Simulation summary

Fe2Co7 in P-62m
functional: PET-OMat-S (machine-learned potential)
formation energy per atom: 0.06 eV per atom

La2Se2HF in P-6m2
functional: rSCAN
formation energy per atom: -2.56 eV per atom

HfIr5Sn4 in P4/mmm
functional: LAK
remark: doubtful: it includes the strain energy of another functional's geometry
formation energy per atom: -0.11 eV per atom

monoclinic C6H9N3O2 in P2_1
functional: SevenNet-0+D3(BJ) (machine-learned potential)
formation energy per atom: -0.40 eV per atom

Pb3SiO in Pm-3m
functional: DFT-LDA
remark: doubtful: it includes the strain energy of another functional's geometry
formation energy per atom: -0.11 eV per atom

tetragonal AgCuPS4 in I-4
functional: DFT-LDA
remark: doubtful: it includes the strain energy of another functional's geometry
formation energy per atom: -0.23 eV per atom

tetragonal Cd4MnPd5 in P4/mmm, spins ferromagnetic
functional: r2SCAN meta-GGA
remark: doubtful: it includes the strain energy of another functional's geometry
formation energy per atom: -0.46 eV per atom

rhombohedral CdAl4P4Se in R3m
functional: r2SCAN meta-GGA
formation energy per atom: -0.72 eV per atom